With PET-OMAD-S (machine-learned potential), we obtain for Ge substituting for Al in InAlO2 (R-3m) (1 in 7) a substitution energy of 3.3 eV.
Calculations on orthorhombic BaGe$_2$PdSi (Fmm2, orthorhombic) with r2SCAN yield a unit-cell parameter a of 6.413 angstrom, a b of 6.420 angstrom, a c lattice constant of 10.23 angstrom, a mass density of 6.581 g/cm³, an average nearest-neighbor distance ⟨d$_{NN}$⟩ of 2.706 angstrom and an average distance from Si to its 5 nearest neighbors of 2.643 angstrom.
Calculations on Ga substituting for Zn in Cs3ZnH5 (I4/mcm) (1 in 4) with PBEsol yield a theoretical width of the largest electronic gap close to E$_F$ of 2.186 eV and a theoretical HOMO-LUMO energy gap ΔE$_{HL}$ of 0.000 eV.
With WC, we obtain for neutral interstitial Rb in trigonal Cl$_6$FeRbSc (P312, trigonal) (27-atom cell) a net spin magnetization integrated over the cell of 11 μB and a largest local magnetic moment (spin contribution) of 3.230 μB.
Calculations on a (0 0 1)-oriented surface of monoclinic AgAs$_2$ (P2$_1$/c, monoclinic) (15.4 Å film) with rev-vdW-DF2 (remark: doubtful: the gap is so narrow that the bands may be crossed or inverted) yield a theoretical minimum direct energy gap of 0.369 eV.
With r2SCAN, we obtain for Mg2GeO4 (Imma) a unit-cell parameter a of 5.871 angstrom, a b of 5.891 angstrom and a c lattice constant of 8.356 angstrom.
With r2SCAN+rVV10, we obtain for rhombohedral GaMn (R-3m, rhombohedral) a D(E) averaged from about 0.4 eV below to about 0.4 eV above E$_F$ of 0.575 states/eV per atom, a DOS spin polarization near E$_F$ of -34.56 % and a largest local magnetic moment (spin contribution) of 3.331 μB.
With r2SCAN, we obtain for a Ti-on-W substitution (next to 12 V and 2 W) in orthorhombic V$_{13}$W$_3$ (Amm2, orthorhombic) (1 in 6) a substitution energy of 0.5 eV.
With r2SCAN, we obtain for a (10-10)-oriented surface of rhombohedral TaW$_6$ (R-3, rhombohedral) (10.3 Å film) a surface energy γ of 3.7 J/m^2.
Calculations on the neutral H interstitial in orthorhombic B$_4$MoNbTa$_2$ (Amm2, orthorhombic) (24-atom cell) with BEEF-vdW yield a reflectance R at λ = 589 nm of 52.44 %, a real part of the complex refractive index at 589 nm of 3.092, an absorption index k at 589 nm of 3.043, a real part of the complex refractive index at 193 nm of 1.993 and an absorption index k at 193 nm of 2.439.
With PET-OMat-S (machine-learned potential), we obtain for a (10-10)-oriented surface of hexagonal Co$_4$TaW (P6$_3$mc, hexagonal) (12.1 Å film) a surface energy γ of 2.7 J/m^2.
Calculations on a (1 0 0)-oriented surface of tetragonal AsLaORh (P4/nmm, tetragonal) (4.1 Å film) with mBEEF yield a D(E) averaged from about 0.2 eV below to about 0.2 eV above E$_F$ of 0.883 states/eV per atom.
With r2SCAN+D4, we obtain for tetragonal AgAsGa$_2$Se$_2$ (I-4m2, tetragonal) a theoretical electronic band gap of 0.4 eV.
With HSE06, we obtain for a Ge-on-P substitution (site 4 of 5) in monoclinic B$_6$P$_5$Sb (Cm, monoclinic) (1 in 10) (remark: doubtful: it includes the strain energy of another functional's geometry) a substitution energy of 2.2 eV.
Calculations on an As-on-Te substitution in tetragonal CdHgMg$_2$Te$_4$ (I-4, tetragonal) (1 in 16) with PET-OMat-S (machine-learned potential) yield a substitution energy of 1.2 eV.
With PBEsol, we obtain for N substituting for O (site 1 of 3) in CdO (R3m) (1 in 12) (remark: doubtful: the moment doesn't fit the electron count, so bands are partly filled on this k-mesh) a net spin magnetization integrated over the cell of 0.883 μB and a largest local magnetic moment (spin contribution) of 0.405 μB.